Computed values

HfCrP [Pnma] by HSE12 → net magnetic moment μ 1.00 Bohr magnetons per atom
Fe8Zn [I4/mmm], (100) surface plane, slab thickness = 8.4 Å by r²SCAN+rVV10 → net magnetic moment μ 2.52 Bohr magnetons per atom
Cs2IrClBr5 [I4mm], (100) surface plane, slab thickness = 7.4 Å by HSE06 → net magnetic moment μ 0.11 Bohr magnetons per atom
Fe2CoPdNi2 [C2/m], (100) surface, 3.8 Å film by PBEsol → net magnetic moment μ 1.62 Bohr magnetons per atom
MgLa2MnO6 [R-3], (11-20) surface plane, slab thickness = 11.0 Å by HSE06 → net magnetic moment μ 0.30 Bohr magnetons per atom
FeAuZn [P4/nmm] by r2SCAN → net magnetic moment μ 0.88 Bohr magnetons per atom
CrCo3, thin (0001)-oriented layer, thickness ≈ 8 Å, Fe substituted for the outermost Co by PBEsol (remark: doubtful) → net magnetic moment μ 0.66 Bohr magnetons per atom
MnAuO3 [P21/m], (100) surface plane, slab thickness = 8.9 Å by PBEsol (remark: not the ground state) → net magnetic moment μ 0.60 Bohr magnetons per atom
Mo2IrNiGe2 [P-4m2], (001) surface plane, slab thickness = 18.9 Å by r²SCAN+rVV10 → net magnetic moment μ 0.27 Bohr magnetons per atom
Cs4IrS4 [C2/m] by HSEsol (remark: not the ground state) → net magnetic moment μ 0.33 Bohr magnetons per atom
HfTiFeIr [F-43m] by PBEsol → net magnetic moment μ 0.22 Bohr magnetons per atom
MoTlO4 [Cmmm] by rMS-RPBEl → net magnetic moment μ 0.16 Bohr magnetons per atom
MoCrMnAl [F-43m] by mBEEF (remark: doubtful) → net magnetic moment μ 0.51 Bohr magnetons per atom
orthorhombic CuGeO3 [Pmma] by rev-vdW-DF2 → net magnetic moment μ 0.19 Bohr magnetons per atom
IrCoAl2 [P4/mmm], (110) surface plane, slab thickness = 8.3 Å by r2SCAN → net magnetic moment μ 0.15 Bohr magnetons per atom
Rh4Co [C2/m] by PBEsol+SOC → net magnetic moment μ 0.40 Bohr magnetons per atom
Fe2PtAu, thin (110)-oriented layer, thickness ≈ 8 Å, Ag substituted for the outermost Au by PBEsol → net magnetic moment μ 1.60 Bohr magnetons per atom
CoNiGe [P-62m], (10-10) surface plane, slab thickness = 5.7 Å by r²SCAN+rVV10 → net magnetic moment μ 0.61 Bohr magnetons per atom
NdOI [P4/nmm] by r²SCAN+D3(BJ) → net magnetic moment μ 1.00 Bohr magnetons per atom
Ti2Co, (001) film, about 10 Å thick ({100} on the underlying cubic axes), with Zr for the outermost Ti by PBEsol → net magnetic moment μ 0.54 Bohr magnetons per atom
ScZrRuFe [F-43m], (110) surface plane, slab thickness = 8.9 Å by PBEsol → net magnetic moment μ 0.29 Bohr magnetons per atom
Ca2MnBr6 [C2/m], isolated sheet, 1L nanosheet by HSE12s → net magnetic moment μ 0.56 Bohr magnetons per atom
CrIr6Pd [P4/mmm] by PBEsol (remark: doubtful) → net magnetic moment μ 0.04 Bohr magnetons per atom
SrCoNi2 [R-3m], (11-20) surface plane, slab thickness = 8.0 Å by r2SCAN → net magnetic moment μ 0.71 Bohr magnetons per atom
MnIrCoAl [F-43m] by LDA → net magnetic moment μ 1.00 Bohr magnetons per atom
La3Fe2B2N3 [I4/mmm] by PBEsol+SOC → net magnetic moment μ 0.27 Bohr magnetons per atom
BaSr8Ca4, (100) film, about 7 Å thick (on the ordered crystal's own axes), with Eu for the outermost Ca by PBEsol → net magnetic moment μ 1.15 Bohr magnetons per atom
Ca2VO4 [Pbam], (010) surface plane, slab thickness = 13.7 Å by r²SCAN+D3(BJ)-ATM → net magnetic moment μ 0.14 Bohr magnetons per atom
MnSeTe [P3m1], isolated sheet, number of layers: 2 by r²SCAN+rVV10 → net magnetic moment μ 1.02 Bohr magnetons per atom
SrCaCu2Cl8 [I422] by r2SCAN → net magnetic moment μ 0.17 Bohr magnetons per atom
Li3CeSb2 [P-3m1], (10-10) surface plane, slab thickness = 15.7 Å by PBEsol → net magnetic moment μ 0.16 Bohr magnetons per atom
CoPd5 [Cmmm], (100) surface plane, slab thickness = 7.6 Å by r2SCAN → net magnetic moment μ 0.65 Bohr magnetons per atom